Computed values

Crystal	System	Method	Remark	per-pair energy of placing charges on the bare film's surfaces by reaction with HF and elimination of H2O (negative means energetically favourable) [eV]
unsupported (001) nanosheet comprising 4 cationic layers of orthorhombic Pca21-HfO2	P along c, 1 F⁻ adsorbed on the P+ surface and 1 F substituting for O on the P− surface per 26 Å²	one-shot HSE06 on r2SCAN+rVV10 orbitals and geometries	not checked against measurements; rough, as the bare film leaves this phase	-1.226
unsupported (001) nanosheet comprising 4 cationic layers of orthorhombic Pca21-ZrO2	P along c, 1 F⁻ adsorbed on the P+ surface and 1 F substituting for O on the P− surface per 27 Å²	r2SCAN+rVV10	not checked against measurements; rough, as the bare film leaves this phase	-1.812